BaAu (No. 62); WC; density of states N(E) averaged over approximately E_F ± 0.2 eV 0.620 states/eV per atom
TiMo4Al (No. 12), -0.75% uniaxial strain along [001]; LDA; density of states N(E) averaged over approximately E_F ± 0.2 eV 0.817 states/eV per atom
Zr2Al3 (No. 43), -3% biaxial strain in the (001) plane; r2SCAN; density of states N(E) averaged over approximately E_F ± 0.2 eV 0.495 states/eV per atom; energy relative to the unstrained structure 27.34 meV/atom; direction-averaged in-plane stress σ_ip (positive for tension) -8.207 GPa
Hf3S4SeTe (No. 156), +1.6% biaxial strain in the (0001) plane, other dimensions held; rev-vdW-DF2; density of states N(E) averaged over approximately E_F ± 0.2 eV 0.212 states/eV per atom; energy relative to the unstrained structure 5.286 meV/atom; direction-averaged in-plane stress σ_ip (positive for tension) 2.160 GPa
In4AuSb5 (R-3m); TASK (remark: doubtful); density of states N(E) averaged over approximately E_F ± 0.2 eV 0.464 states/eV per atom
Ru5Ir (No. 65); LDA; density of states N(E) averaged over approximately E_F ± 0.2 eV 0.982 states/eV per atom
WAl2 (P6422); r2SCAN; density of states N(E) averaged over approximately E_F ± 0.2 eV 0.697 states/eV per atom
infinite-layer SrCuO2 (P4/mmm), -3.6% biaxial strain in the (100) plane; WC; density of states N(E) averaged over approximately E_F ± 0.2 eV 0.184 states/eV per atom; mean carrier speed at the Fermi energy 6.533 10⁵ m/s
In3Ga2As5 (No. 123); r2SCAN (remark: doubtful); density of states N(E) averaged over approximately E_F ± 0.2 eV 0.338 states/eV per atom
Rh2GaAs (No. 26); WC; density of states N(E) averaged over approximately E_F ± 0.2 eV 0.488 states/eV per atom
Al3PAs2 (No. 164); rMS-RPBEl (remark: doubtful); density of states N(E) averaged over approximately E_F ± 0.2 eV 0.336 states/eV per atom
InGa3BAs5 (No. 160), at 4 GPa; WC; density of states N(E) averaged over approximately E_F ± 0.2 eV 0.029 states/eV per atom
Hf2PtSi2 (No. 12); r2SCAN; density of states N(E) averaged over approximately E_F ± 0.2 eV 0.412 states/eV per atom; G_VRH 74.75 GPa; Young's modulus (Voigt–Reuss–Hill average) 197.0 GPa; isotropic Poisson ratio (VRH) 0.318; isotropic aggregate V_P 4.800 km/s; isotropic aggregate V_S 2.480 km/s
Sr6AlInO2 (No. 225), +1.5% biaxial strain in the (001) plane; r2SCAN; density of states N(E) averaged over approximately E_F ± 0.2 eV 0.822 states/eV per atom; energy relative to the unstrained structure 1.402 meV/atom; direction-averaged in-plane stress σ_ip (positive for tension) 0.631 GPa
Y4SiGeSe2 (Cmmm); SCAN; density of states N(E) averaged over approximately E_F ± 0.2 eV 0.174 states/eV per atom
Hf2MnCo3 (No. 166), -1.5% biaxial strain in the (0001) plane; HSE06; density of states N(E) averaged over approximately E_F ± 0.2 eV 0.413 states/eV per atom; DOS spin polarization near E_F -10.59 %; max. atomic spin moment m_s 3.180 μ_B
Ru2Nb2C3 (No. 12), +2% biaxial strain in the (010) plane; optB86b-vdW; density of states N(E) averaged over approximately E_F ± 0.2 eV 0.411 states/eV per atom
Ti4AsSb2Bi (P2/m), on the lattice of Sc4AsSb2Bi; r2SCAN; density of states N(E) averaged over approximately E_F ± 0.2 eV 0.820 states/eV per atom
Ti3NiS6 (No. 148), -0.8% biaxial strain in the (0001) plane; AM05; density of states N(E) averaged over approximately E_F ± 0.2 eV 0.354 states/eV per atom; energy relative to the unstrained structure 1.157 meV/atom; direction-averaged in-plane stress σ_ip (positive for tension) -1.491 GPa
MgRuIn (Amm2), -3.6% biaxial strain in the (001) plane, other dimensions held; r²SCAN+D3(BJ); density of states N(E) averaged over approximately E_F ± 0.2 eV 0.338 states/eV per atom; energy relative to the unstrained structure 44.58 meV/atom; direction-averaged in-plane stress σ_ip (positive for tension) -13.04 GPa
PtAl4Sn (No. 123); HSE06; density of states N(E) averaged over approximately E_F ± 0.2 eV 0.206 states/eV per atom
Ba2RuCdO6 (No. 225), on the lattice of Ba2RuZnO6; vdW-DF2; density of states N(E) averaged over approximately E_F ± 0.2 eV 0.514 states/eV per atom; DOS spin polarization near E_F 97.32 %; max. atomic spin moment m_s 1.178 μ_B
Pd5Cu3 (No. 123), +1.5% shear strain between [100] and [001]; PBEsol; density of states N(E) averaged over approximately E_F ± 0.2 eV 1.122 states/eV per atom; energy relative to the unstrained structure 0.925 meV/atom; shear stress 1.478 GPa
Cu2O (cuprous oxide) (No. 225); rMS-RPBEl; density of states N(E) averaged over approximately E_F ± 0.2 eV 1.473 states/eV per atom; mean carrier speed at the Fermi energy 1.072 10⁵ m/s